Simulation summary

formula & symmetry & system & method & remark & result \\
\hline
C$_{10}$H$_{6}$Tl$_{2}$F$_{4}$N$_{4}$ & C2/m & under 1 GPa & HSE06+D3(BJ) & doubtful & hole effective mass (harmonic mean over directions) 2.359 m_e \\
Zr$_{3}$PtNiAgAl$_{3}$ & P$\bar{6}$2m & - & r2SCAN meta-GGA & - & V/N 17 Å^3/atom \\
Sr2CuWO6 & C2/m & - & r2SCAN meta-GGA & - & heat of formation -2.5 eV atom⁻¹ \\
Pd$_{9}$Ni$_{2}$Au & P4/mmm & - & MACE-MPA-0 (machine-learned potential) & - & heat of formation 0.0 eV atom⁻¹ \\
NbV$_{2}$C$_{2}$ & R$\bar{3}$m & using the HfV$_{2}$C$_{2}$ cell parameters & r2SCAN meta-GGA & - & density of states within about 0.2 eV of the Fermi energy 0.536 states/eV per atom \\
K$_{2}$ZnCl$_{2}$Br$_{2}$ & I4/mmm & - & LDA+U & - & hole effective mass (harmonic mean over directions) 1.434 m_e \\
InGa$_{3}$P$_{2}$Sb$_{2}$ & Cmm2 & using the InAl$_{3}$P$_{2}$Sb$_{2}$ cell parameters & MACE-MPA-0 (machine-learned potential) & - & shear modulus (VRH average) 27.50 GPa; aggregate Young's modulus Y (VRH) 71.66 GPa; VRH Poisson's ratio 0.303; aggregate compressional wave velocity V$_{P}$ 4.413 km s⁻¹; transverse wave speed c$_{T}$ in a polycrystalline solid 2.346 km s⁻¹; elastic-constant Debye temperature T$_{D}$ 262.9 K \\
Sr$_{3}$HfFe$_{2}$O$_{9}$ & P4/mmm & - & TM & - & density of states within about 0.4 eV of the Fermi energy 0.221 states/eV per atom; degree of spin polarisation around E$_{F}$ -30.72 %; largest on-site spin moment 2.971 μ_B \\
GeNb$_{2}$C$_{2}$Sn & I$\bar{4}$m2 & - & DFT (PBEsol) & - & V/N 17 Å^3/atom \\
GeI$_{2}$ & P6$_{3}$mc & - & r2SCAN+rVV10 & - & CBM effective mass 0.30 m_e \\
AuScO$_{2}$ & R$\bar{3}$m & using the AgScO$_{2}$ cell parameters & GW (G0W0 from PBE) & - & calculated min. direct gap 3.049 eV \\
LaLuP$_{2}$ & R$\bar{3}$m & - & rMS-RPBEl & - & density of states within about 0.2 eV of the Fermi energy 0.091 states/eV per atom \\
Pb$_{4}$STe$_{3}$ & R$\bar{3}$m & +1.5% biaxial strain parallel to (0001) & DFT (PBEsol) & - & strain energy per atom 2.785 meV/atom; average in-plane stress (σ$_{xx}$ + σ$_{yy}$)/2 (tensile > 0) 0.950 GPa \\
NbV$_{3}$O$_{10}$ & P1 & under 6 GPa & DFT (PBEsol) & - & V/N 12 Å^3/atom \\
PdAg$_{2}$Sn$_{4}$ & C2/m & - & rev-vdW-DF2 & - & heat of formation -0.1 eV atom⁻¹ \\
WCo$_{7}$ & Fm$\bar{3}$m & - & EAM (force field) & - & shear modulus (VRH average) 47.55 GPa; aggregate Young's modulus Y (VRH) 130.9 GPa; single-crystal elastic constant C11 193.2 GPa; single-crystal elastic constant C12 169.2 GPa; single-crystal elastic constant C44 107.6 GPa; VRH Poisson's ratio 0.377 \\